DFT results

r2SCAN meta-GGA run on NaLi₂LaP₂ (space group P3̄m1) finished: mean on-site force constant Φii of Na = 49 N/m, mean on-site force constant Φii of Li = 48 N/m, mean on-site force constant Φii of La = 104 N/m, mean on-site force constant Φii of P = 89 N/m
r2SCAN meta-GGA run on LaAlSe₂ (space group Pm) finished: mean on-site force constant Φii of La = 119 N/m, mean on-site force constant Φii of Al = 101 N/m, mean on-site force constant Φii of Se = 95 N/m
r2SCAN meta-GGA run on EuZn₂Ge₂ (space group P4/nmm) finished: mean on-site force constant Φii of Eu = 63 N/m, mean on-site force constant Φii of Zn = 83 N/m, mean on-site force constant Φii of Ge = 106 N/m
r²SCAN+rVV10 run on TlTbTe₂ (space group R3̄m) finished: mean on-site force constant Φii of Tl = 25 N/m, mean on-site force constant Φii of Tb = 94 N/m, mean on-site force constant Φii of Te = 73 N/m
r2SCAN meta-GGA run on CaMg₂CrN₄ (space group Pmn2₁) finished: mean on-site force constant Φii of Ca = 135 N/m, mean on-site force constant Φii of Mg = 165 N/m, mean on-site force constant Φii of Cr = 706 N/m, mean on-site force constant Φii of N = 263 N/m
r2SCAN meta-GGA run on Ca₂Zn(BO₃)₂ (space group C2/m) finished: mean on-site force constant Φii of Ca = 110 N/m, mean on-site force constant Φii of Zn = 147 N/m, mean on-site force constant Φii of B = 624 N/m, mean on-site force constant Φii of O = 305 N/m
r²SCAN+U run on AgMnF₄ (space group P2₁/c) finished: mean on-site force constant Φii of Ag = 57 N/m, mean on-site force constant Φii of Mn = 388 N/m, mean on-site force constant Φii of F = 111 N/m
r2SCAN meta-GGA run on aluminate sodalite Ca₄Al₆O₁₂S finished: mean on-site force constant Φii of Ca = 128 N/m, mean on-site force constant Φii of Al = 480 N/m, mean on-site force constant Φii of O = 286 N/m, mean on-site force constant Φii of S = 81 N/m